- TaRe in Cmmm, neutral Re vacancy, 32-atom cell, Re-rich: PBE (remark: doubtful: it includes the strain energy of another functional's geometry) formation enthalpy 2.64 eV
- In3Ga2P3Sb2 in Cm, neutral P-on-Ga antisite (site 2 of 2), 30-atom cell, from the pure elements: PBE formation enthalpy 2.01 eV